With GGA-PBE, we obtain for LuNbNS [P63mc] a modulus of rigidity (G) of 99 GPa and an elastic modulus (E) of 246 GPa.
Calculations on KCaBO3 [C2/c] with HSE yield a theoretical direct gap E<sub>g</sub>^dir of 5.24 eV.
With r2SCAN+rVV10, we obtain for Cs<sub>2</sub>Au<sub>2</sub>Se<sub>3</sub> [#15] a formation energy of -0.77 eV atom⁻¹.
Calculations on HgGaCl<sub>4</sub> [#12] with HSE yield a theoretical direct gap E<sub>g</sub>^dir of 4.09 eV.
With r2SCAN linear response, we obtain for CsRbPd<sub>2</sub>F<sub>6</sub> [#225] (transition: Néel) a Curie-Weiss temperature from linear response of -1003 K, a magnon band width W<sub>mag</sub> (linear-response method) of 366 meV and a linear-response magnon speed of 138.9 km/s.
Calculations on Hf<sub>2</sub>NiP<sub>2</sub> [#194] with r²SCAN yield a formation energy of -1.29 eV atom⁻¹.
Calculations on GdPt<sub>5</sub> [#191] with GGA-PBE yield a formation energy of -0.69 eV atom⁻¹.
Calculations on GeWO<sub>4</sub> [#88] with HSE yield a theoretical direct gap E<sub>g</sub>^dir of 1.61 eV.
Calculations on Zr<sub>5</sub>Sn<sub>4</sub> [#193] with r²SCAN yield an energy release (−ΔE) on reactive uptake of F<sub>2</sub> of 9.57 eV per molecule and a first-step F<sub>2</sub> uptake by mass of 24.5 %.
Calculations on CuIn<sub>3</sub>As<sub>2</sub>Se<sub>2</sub> [#6] with r2SCAN+rVV10 yield a cell volume per atom of 26.2 Å³ per atom.
With r²SCAN, we obtain for Pb2La2O7 [Fd-3m] an electronic contribution to the dielectric constant from r2SCAN of 5.15.
Calculations on rhombohedral NaScC₂O₆ [#148] with r²SCAN yield a formation energy of -2.25 eV atom⁻¹.